Simulation summary

crystal & symmetry & functional & absorption of a small sphere in water (400 to 700 nm) [μm²/μm³] & absorption of a small sphere in water (700 to 1350 nm) [μm²/μm³] \\
\hline
BaRh2Sn3 & Cmcm & r²SCAN & 18 & 6.4 \\
AuBe$_{12}$ & I4/mmm, #139 & r²SCAN & 10 & 6.8 \\
Pd$_3$Pt$_2$Cu$_3$ & Immm, #71 & r²SCAN & 15 & 3.2 \\
LaScZn$_{17}$ & R3m, #160 & r²SCAN & 9.1 & 3.9 \\
Sc$_4$AgZn$_3$ & P4/mmm, #123 & r²SCAN & 20 & 8.1 \\
Sc2IrZn & Fm-3m & r²SCAN & 17 & 8.9 \\
BaSrCu$_{10}$ & Pmmm, #47 & r²SCAN & 28 & 4.2 \\
Mg$_2$In$_5$ & I4/mmm, #139 & r²SCAN & 7.0 & 2.4 \\